Crystal; Symmetry; Case; Theory; Remark; Result; expt.
Sc2GaN3; P-3m1; -; HSE06 hybrid DFT; -; "theoretical widest band gap in the vicinity of the Fermi level 1.900 eV; theoretical electronic gap between occupied and empty levels 1.900 eV"; -
MoGeSi; I4mm; neutral C_i defect, 27-atom supercell, referenced to the pure elements; PW91; doubtful: it includes the strain energy of another functional's geometry; formation energy E_f 3.72 eV; -
Y2Sc2InN5; C2/m; -; DFT (PBE); -; "lattice parameter a 10.94 angstrom; b 3.339 angstrom; lattice constant c 8.193 angstrom"; -
TaNbN; P31m; B_N defect (site 2 of 2), 1 out of 9; DFT (PBEsol); -; substitution energy E_sub 2.22 eV; -
YB6; Pm-3m; neutral Y_i defect, simulation box of 28 atoms; r2SCAN meta-GGA; -; N(E) within ~0.4 eV of EF 0.160 states/eV per atom; -
Ni3In2Bi2; C2/m; -; r2SCAN meta-GGA; -; N(E) within ~0.2 eV of EF 0.509 states/eV per atom; -
Zn4SSeTe2; Pmm2; -; MACE-MPA-0 (machine-learned potential); -; "shear modulus (VRH average) 23.05 GPa; Young's modulus (Voigt–Reuss–Hill average) 60.08 GPa; maximum zone-centre vibrational frequency of the computational cell 260.3 cm-1; ν_VRH 0.303; speed of sound (longitudinal, polycrystalline) 4.021 km s⁻¹; shear sound speed (polycrystalline) 2.137 km s⁻¹"; -
AlAs; -; (110) film, about 14 Å thick, with P for the outermost As; DFT (PBEsol); -; E_vac − E_CBM 4.68 eV; -
(100)-oriented MnP-type PdGe surface; -; d_slab = 11.7 Å; DFT (PBE); -; "mean distance to the closest neighbouring atom 2.524 angstrom; vertical distance between the film's topmost and bottommost nuclei 10.87 angstrom; shortest interatomic contact 2.484 angstrom"; -
ZnGeN2; R3m; neutral V_Zn defect, (0001) biaxial strain ε = -0.8% (indexed on the ordered crystal's axes), 28 atoms per cell; revPBE+D3(BJ); doubtful; "total spin moment per cell 0.222 μB; maximum site-projected spin moment 0.071 μB"; -
Sc2GeSiO7; Cm; -; DFT (PBEsol); doubtful; electron effective mass m* 2.19 m₀; -
(11-20)-oriented 2H-GaSb surface; -; d_slab = 8.6 Å; PBEsol+D3; -; VBM depth below vacuum 4.72 eV; GaSb (F-43m): ionisation energy 4.91 eV
MoC; -; (11-20) thin film, about 7 Å thick, with germanium in place of the outermost carbon; DFT (PBEsol); -; N(E) within ~0.2 eV of EF 0.611 states/eV per atom; -
Zr3Ag; Pm-3m; neutral V_Zr defect (site 2 of 2), simulation box of 32 atoms; DFT (PBEsol); -; N(E) within ~0.4 eV of EF 1.276 states/eV per atom; -
tetragonal WSi2; I4/mmm; (001) surface, 3.9 Å film; DFT (PBE); -; WF 4.52 eV; WSi2 (I4/mmm): work function 4.7 eV (approximate mid-value of reported values)
Ag2Cr3S6Te; P-62m; -; DFT (PBEsol); -; V/N 16.6 Å³ per atom; -
TlNaF2; R-3m; (11-20) surface, 7.0 Å film; DFT-LDA; -; VBM depth below vacuum 5.06 eV; -
In4Se3S; R3m; -; PBE+D3(BJ); -; "second-order elastic constant C33 34.76 GPa; second-order elastic constant C44 10.66 GPa; maximum zone-centre vibrational frequency of the computational cell 255.9 cm-1; ν_VRH 0.272"; -
InGaAlSb3; P1; -; DFT (PBEsol); -; theoretical electronic gap between occupied and empty levels 0.154 eV; -
(100)-oriented BaLiTeF surface; P4/nmm; d_slab = 4.5 Å; SevenNet-l3i5+D3(BJ) (machine-learned potential); -; surface formation energy 0.59 J/m^2; -
InGaSe2; P3m1; Sn_Ga defect (site 2 of 4), Sn doping level: 25%; r²SCAN+D3(BJ); -; "average distance from the dopant site to its 4 nearest neighbors 2.813 angstrom; relative change in mean atomic volume 1.224 %"; -
(001)-oriented monoclinic NiWO4 surface; -; d_slab = 9.8 Å; DFT (PBEsol); -; VBM depth below vacuum 6.30 eV; -
WMoN2; Imm2; -; MACE-MPA-0 (machine-learned potential); -; V/N 9.9 Å³ per atom; -
Ag3AsO4; P-43n; Si_As defect, 1 out of 4; PET-MAD-S 1.6 (machine-learned potential); -; substitution energy E_sub -3.82 eV; -